DFT results

DFT-r2SCAN predicts that Na2IrTeO6 (R3) has an energy above the hull (EAH) of 23 meV/atom, a cohesive energy per atom of 4.21 eV/atom, a density of 6.05 g/cm^3 and a formation energy per atom including spin-orbit coupling of -1.357 eV/atom.

DFT-r2SCAN gives Zr2CuAs3 (P-4m2) a minimum Cu–As interatomic distance of 2.62 Å and a minimum Zr–As interatomic distance of 2.73 Å.

r2SCAN+rVV10 predicts that In2BiSe (I41/amd) has a modulus of rigidity (G) of 25.0 GPa, an E-modulus of 65.1 GPa, a Poisson coefficient of 0.30, a density of 7.85 g/cm^3, a bulk modulus of 55.5 GPa and a universal anisotropy factor A_U of 1.1.

DFT-r2SCAN gives Ba3Pd8Au (R3m) a density of states at the Fermi energy of 0.62 per eV per atom.

DFT-r2SCAN predicts that ScHf5Zr3 (P63/mcm) has an ε′(633 nm) of 4.0 and an imaginary part of the relative permittivity at 633 nm of 20.

DFT-r2SCAN gives Ca4ZnGa (P4/mmm) an absorptive part of the interband relative permittivity at 3 eV of 3.0 and an absorptive part of the interband relative permittivity at 5 eV of 3.6.

DFT-r2SCAN predicts that Co2Ni2Ir5 (C2/m) has a Ni quadrupolar coupling magnitude of 3.69 MHz and a highest Ni NQR frequency of 1.97 MHz.

r2SCAN+U+rVV10 gives Rb3MnCl5 (I4/mcm) a valence-band separation E_v1 − E_v2 within the VBM spin channel of 0.00 eV.

DFT-r2SCAN predicts that Ba2Cu2F7 (P-1) has a modulus of rigidity (G) of 13.9 GPa, an E-modulus of 37.4 GPa, a Poisson coefficient of 0.35, a density of 4.74 g/cm^3, a bulk modulus of 36.8 GPa and a universal anisotropy factor A_U of 3.1.

r2SCAN+rVV10 gives C15H14N4O (P-1) an average net Bader charge per C atom of 0.23 e, an average net Bader charge per H atom of 0.14 e, an average net Bader charge per O atom of -1.20 e and an average net Bader charge per N atom of -1.07 e.

r2SCAN+U+rVV10 predicts that CrGe2F6 (C2/c) has an antiferromagnetic-to-paramagnetic transition temperature of 8.3 K, a T_ord (mean field) of 21 K, a paramagnetic Curie–Weiss temperature of 17 K, a magnon band width of 5.1 meV, a fastest spin-wave speed of 0.34 km s⁻¹ and a smallest spin wave velocity of 0.18 km s⁻¹.

DFT-r2SCAN predicts that BaZnSi (P63/mmc) has an absorptive part of the interband relative permittivity at 3 eV of 14 and an absorptive part of the interband relative permittivity at 5 eV of 7.5.

r2SCAN+U shifted to the HSE06 gap predicts that BiCoSeO6 (P-31c) has a refractive index n (λ → ∞) of 2.31, an electronic contribution to the dielectric constant of 5.32, a refractive index n (λ = 589 nm) of 2.41, a long-wavelength birefringence of 0.034, a Δn at 589 nm of 0.043 and an Abbe no. of 16.

DFT-r2SCAN gives Ba3Ca4Sn4 (Immm) an energy above the hull (EAH) of 12 meV/atom, a cohesive energy per atom of 3.30 eV/atom, a density of 4.31 g/cm^3 and a formation energy per atom including spin-orbit coupling of -0.803 eV/atom.

r2SCAN+rVV10 gives C8H12N2NiO4S (Pmc21) an electron effective mass along b of 13 m₀, an electron effective mass along [001] of 16 m₀ and a m_e*[100] of 25 m₀.

DFT-r2SCAN predicts that CaSbF5 (Pbcm) has an average net Bader charge per Ca atom of 1.73 e, an average net Bader charge per Sb atom of 2.24 e and an average net Bader charge per F atom of -0.79 e.